B5NAs4 in Imm2 by GFN1-xTB (tight binding) -> volume 11.5 Å³/atom
yttrium niobate (YNbO4) in F-43m by SevenNet-0 (machine-learned potential) -> lowest q = 0 optical phonon frequency ν_opt (minus sign if imaginary) -52.13 cm-1
KB3S5 in P1, uniaxial strain ε = +1.2% along [010] by GW (G0W0@HSE06) -> calculated energy gap 4.73 eV
Y4AsSb3 in Cmmm by PET-MAD-S 1.6 (machine-learned potential) -> formation enthalpy -1.49 eV/atom
francium scandium indium iodide Fr2ScInI6 in Fm-3m, keeping the Fr2YInI6 lattice by r2SCAN+D3(BJ)-ATM -> calculated energy gap 2.26 eV
Cd4STe3 in Amm2 by r2SCAN+D3(BJ) -> calculated minimum direct band gap 0.695 eV
copper tantalum antimonide CuTa2Sb3 in P-4m2 by DFT-PBEsol -> elastic constant C33 266.2 GPa, elastic constant C44 87.14 GPa, Voigt-Reuss-Hill Poisson ratio ν_VRH 0.256, polycrystalline longitudinal elastic wave velocity vl 4.702 km/s, polycrystalline shear wave velocity 2.692 km/s, θD from elastic constants 332.2 K
cadmium manganese sulfide Cd2MnS3 in P63mc, +3% (11-20) biaxial strain by PBE0 (remark: not the ground state) -> highest spin moment of any atom 4.541 Bohr magnetons